DFT results

Si-O bond-breaking reaction in wet etching of borosilicate glass (modeled as a SiF3-OB(OH)2 cluster) by aqueous HF2⁻, 3 additional explicit water molecules, 1 M etchant, associative mechanism | r²SCAN-D4/SMD//B3LYP-D4 (remark: this method missed its lab check; the change with temperature is unreliable) | log10 of the Eyring rate constant per bond (s⁻¹) at 80 °C and 1 M etchant: 9.5
oxidative attack of Br2 on the In–As bond of the InCl2(H2O)–AsH2 cluster model of InAs in water, concerted oxidation with 3 additional explicit waters, etchant concentration 1 mol L⁻¹ | r²SCAN-D4/SMD//B3LYP-D4 (remark: this method missed its lab check; the change with temperature is unreliable; rough, as its top isn't a saddle; the metal has fewer neighbors than in many solids, so may react far more easily than its film; the metal may hold too few waters; ωB97M-V's barriers on metals are below measured ones) | log10 of the Eyring rate constant per bond (s⁻¹) at 80 °C and 1 M etchant: 9.4
H2O2-mediated Si–O bond scission in the SiO2 model cluster Si(OSiH3)2F-OSiH3 in water without cleavage of the etchant's O–O bond, 3 additional explicit water molecules, 1 M etchant, associative mechanism | r²SCAN-D4/SMD//B3LYP-D4 (remark: this method missed its lab check; the change with temperature is unreliable) | log10 of the Eyring rate constant per bond (s⁻¹) at 80 °C and 1 M etchant: -0.2
the aqueous cleavage of the Si-Si bond of SiH(SiH3)2-SiH3 (a cluster model of silicon) by OH⁻, 3 further explicit waters, etchant at 1 mol/L, associative path | DLPNO-CCSD(T)/CBS//B3LYP-D4 plus ωB97M-V/SMD solvation (remark: this method missed its lab check; the change with temperature is unreliable) | log10 of the Eyring rate constant per bond (s⁻¹) at 80 °C and 1 M etchant: 0.8
Si-O bond cleavage in Si(OH)F2-OH by H3PO4 in aqueous solution, 3 additional explicit water molecules, 1 M etchant, associative mechanism | ωB97M-V/C-PCM//B3LYP-D4 (remark: this method missed its lab check; the change with temperature is unreliable) | log10 of the Eyring rate constant per bond (s⁻¹) at 80 °C and 1 M etchant: 6.6 | log10 of the Eyring rate constant per bond (s⁻¹) at 160 °C and 1 M etchant: 5.9
aqueous TaO(OH)2-OTaO(OH)2 + OH⁻ reaction (Ta–O cleavage, Ta2O5 cluster model), 3 additional explicit water molecules, 1 M etchant, hydrolysis | LC-ωPBE-D3(BJ)/SMD//B3LYP-D4 (remark: this method missed its lab check; the change with temperature is unreliable; the metal has fewer neighbors than in many solids, so may react far more easily than its film; the metal may hold too few waters; ωB97M-V's barriers on metals are below measured ones; forms with a further bridge, which can be much lower, were left out) | log10 of the Eyring rate constant per bond (s⁻¹) at 80 °C and 1 M etchant: 1.0
Ge–O bond cleavage in Ge(OH)3-OSiH3 (a cluster model of SiGe oxide) by HCl in aqueous solution, associative mechanism, 3 additional explicit waters, preformed etchant complex at 1 mol/L | DLPNO-CCSD(T)/CBS//B3LYP-D4 plus ωB97M-V/SMD solvation (remark: this method missed its lab check; the change with temperature is unreliable) | log₁₀(k_TST/s⁻¹) per bond (80 °C, [preassociated etchant] = 1 M): 5.3
reaction of HF with Si(CH3)(NH2)2–NHSiH3 (model compound for SiCN) that cleaves the Si–N linkage in aqueous solution, 3 additional explicit water molecules, 1 M etchant, associative mechanism | r²SCAN-D4/SMD//B3LYP-D4 (remark: this method missed its lab check; the change with temperature is unreliable; probably overstates the barrier, as another protonated group would leave first; ωB97M-V's Si-N barriers are far below those from measured etch rates) | log10 of the Eyring rate constant per bond (s⁻¹) at 80 °C and 1 M etchant: 2.9
Si(CH3)2F–OSiH3 + HF (aqueous Si–O cleavage, low-k organosilicate cluster model), 3 additional explicit water molecules, 1 M etchant, associative mechanism | LC-ωPBE-D3(BJ)/SMD//B3LYP-D4 (remark: this method missed its lab check; the change with temperature is unreliable) | log10 of the Eyring rate constant per bond (s⁻¹) at 80 °C and 1 M etchant: 0.8
HF/H3PO4-induced Si–O scission in Si(OH)2F-OSiH3 (a cluster mimicking SiO2) in aqueous medium, associative mechanism, 3 additional explicit waters, preformed etchant complex at 1 mol/L | r²SCAN-D4/SMD//B3LYP-D4 (remark: this method missed its lab check; the change with temperature is unreliable) | log₁₀(k_TST/s⁻¹) per bond (80 °C, [preassociated etchant] = 1 M): 5.8 | log₁₀(k_TST/s⁻¹) per bond (160 °C, [preassociated etchant] = 1 M): 5.1
aqueous cleavage of the Si-O bond of Si(OH)3-OAl(OH)3⁻ (a cluster model of a silicate of Al) by HF with H3O⁺, associative mechanism, 3 additional explicit waters, preformed etchant complex at 1 mol/L | LC-ωPBE-D3(BJ)/SMD//B3LYP-D4 (remark: this method missed its lab check; the change with temperature is unreliable; the metal has fewer neighbors than in many solids, so may react far more easily than its film; the metal may hold too few waters; forms with a further bridge, which can be much lower, were left out) | log₁₀(k_TST/s⁻¹) per bond (80 °C, [preassociated etchant] = 1 M): 4.3
aqueous cleavage of the Si-O bond of Si(CH3)2-O in the ring Si(CH3)2O(SiH2O)2 (a cluster model of a low-k organosilicate) by acid hydrolysis with H3O⁺, with 3 extra water molecules treated explicitly, 1 mol L⁻¹ etchant, direct pathway involving no adduct | ωB97M-V/C-PCM//B3LYP-D4 (remark: this method missed its lab check; the change with temperature is unreliable; probably too high, as the hydronium must stay beside the bond) | log10 of the Eyring rate constant per bond (s⁻¹) at 80 °C and 1 M etchant: -3.7 | log10 of the Eyring rate constant per bond (s⁻¹) at 160 °C and 1 M etchant: -2.4